Calculated properties

- monoclinic hafnium oxide, Nb_{Hf}-Fᵢ associate, charge -2, spin 1, about C1 symmetry, nucleus: Hf with 7 O at 2.01 to 2.27 Å, 3.37 Å from the atom with the most spin: DD-PBE0 on HSE06 geometries spin density integrated over the atom's Voronoi cell 0.006 electrons
- clean α-Al₂O₃(0001), Cl atom (in Cl5W; bonded to W; one of 3 alike) of reacted WCl6 (split into Cl5OW (with O from the slab, on Al) and Cl (on Al)), at a coverage of 0.73/nm²: HSE06 ΔSCF on r2SCAN+rVV10 geometries (remark: not checked against measurements; other products may be lower; less sure, as electrons probably drifted into a level that the hole pulls down) chemical shift ΔEb of the chlorine 2p3/2 binding energy relative to chlorine bonded to tungsten in WCl₆ vapour -1.07 eV
- isolated Cl adatom on Os(0001): r2SCAN+rVV10 shortest distance to an Os atom at the most stable adsorption site 2.50 angstrom, vertical adatom height in the most favourable adsorption site, referenced to the clean surface's outermost atom 1.95 angstrom, Bader charge in the most favourable adsorption site -0.44 e, adatom local spin magnetic moment, magnitude, by Hirshfeld analysis at the energetically most favorable site 0.00 Bohr magnetons, energy of the hcp hollow relative to the fcc hollow 0.082 eV
- rutile SnO2 (No. 136), substitutional Re impurity at the Sn site, spin state with total moment 2 μB for defect charge +1 and 3 μB for defect charge 0: r2SCAN + one-dimensional multiphonon theory with HSE06 coupling (remark: one charge would lose its carrier to a band; other routes probably dominate; depends on where the coupling is taken; such values missed their lab check badly, and real capture can be far faster) electron capture cross-section σn at room temperature via direct multiphonon emission, defect charge q = +1 before capture 6e-22 cm²
- individual Co adatom on Cu(100) in the presence of 0.25 ML of coadsorbed S: r2SCAN+rVV10 (remark: the added element's arrangement is assumed) d_min(adatom–Cu) at the saddle point of the lowest-energy hopping path 2.31 angstrom, Δz from the clean surface's topmost atom, at the saddle point of the hop with the lowest activation energy 0.39 angstrom, Bader charge at the transition state for the most favourable hop 0.50 e, Hirshfeld spin moment (absolute value) of the diffusing adatom at the top of the lowest hopping barrier 2.06 Bohr magnetons
- wurtzite aluminum nitride (P6₃mc, no. 186), Ge_{Al}-Si_{Al} associate, charge +1, spin 1/2, about Cs symmetry, nucleus: N with 3 Al at 1.90 to 1.91 Å and 1 Ge at 1.93 Å, 1.93 Å from the atom with the most spin, mean of 2 alike: HSE06 (remark: this charge is never the stable one) p-orbital spin population in the atom's PAW sphere 0.032 electrons
- bare MgO(100), one impact of a neutral 50 eV Ar atom, incident along the normal, aimed at a point 0.1 Å from the middle of the widest gap between the top atoms, on a line that passes 1.40 Å from O at the top and 1.45 Å from Mg at the top, slab at 0 K, depths below the host's highest atom, negative above it: r2SCAN molecular dynamics (remark: the total energy wasn't well conserved; one trajectory, not a mean) kinetic energy (KE) of the bombarding particle after 0.8 fs 50.05 eV, kinetic energy (KE) of the bombarding particle after 5 fs 50.05 eV, kinetic energy (KE) of the bombarding particle after 9.2 fs 49.80 eV, kinetic energy (KE) of the bombarding particle after 13.4 fs 48.02 eV, kinetic energy (KE) of the bombarding particle after 17.8 fs 40.15 eV, kinetic energy (KE) of the bombarding particle after 21.8 fs 26.45 eV
- TaHBr₄ + SiH₄ → TaH₂Br₃ + SiH₃Br TS (ligand exchange, gas phase), on the S = 0 spin surface: ωB97X-D3(BJ) Ta···Br separation in the bond undergoing cleavage 2.64 angstrom, Ta–Br Mayer BO (bond being broken) 0.61, Si···H separation in the bond undergoing cleavage 1.73 angstrom, Si–H Mayer BO (bond being broken) 0.36, bond-forming Ta···H distance 1.81 angstrom, Mayer bond order of the forming Ta-H bond 0.53
- a shorted capacitor of tetragonal (P4mm) PbTiO3 (001) between Ag(001) electrodes, 16 cation planes thick, ending in TiO2 below and PbO above, fcc Ag strained to fit the film, abrupt single-domain model, polarized toward the top interface: HSE06 band edges on the r2SCAN+rVV10 line-up (remark: this method missed its lab check; the electrode is strained by up to 5.0%; sensitive to the k-mesh; a band edge is near the Fermi level in r2SCAN+rVV10, so carriers may spill into the film) electron barrier Φe at the interface with negative bound polarization charge 1.57 eV, conduction-band offset from the electrode Fermi level (P toward the interface) 0.65 eV, p-type Schottky barrier with polarisation pointing away from the interface 1.33 eV, hole barrier height for polarization directed toward the interface 2.25 eV
- zinc-blende InP (F-43m), interstitial Al, charge +2, 1 unpaired electron, no free-carrier scattering, 1e20 defects/cm³: r2SCAN + T-matrix and Boltzmann transport (remark: this method missed its lab check on dopants that give free carriers; the defect's scattering is probably a little low; leaves out scattering by the defect's spin or reorientation) κ_lat at room temperature with defect-induced IFC changes alone (defect mass set to zero) 27.4 W m-1 K-1
- 4H-silicon carbide, Si_{C}-Fᵢ associate, 4H polytype, charge 0, spin 1/2, on the hexagonal site of C, about Cs symmetry, nucleus: F with 4 Si at 1.90 to 2.07 Å, part of the defect, 1.9 Å from the atom with the most spin: HSE06 (remark: this charge is never the stable one; in a test radical the isotropic part was over 25% off the all-electron value) smallest-magnitude principal value of the ¹⁹F hyperfine tensor 207 MHz, principal value of A(¹⁹F) with the second-largest magnitude 209 MHz, largest-magnitude principal value of the ¹⁹F hyperfine tensor 635 MHz, core-electron contribution A1c to the ¹⁹F Fermi contact term -98.9 MHz
- a Ge dangling bond (backed by three Ge) near the interface of GeO2 on Ge(001), 1.5 Å into the Ge from interface 2, total charge -1, reaction: Ge-H + H in a bond of the channel → bare Ge + H2: HISS (remark: one path at one site in one model; the bonds that change differ from those named; may include a change elsewhere in the stack; not checked against measurements) forward energy barrier 1.68 eV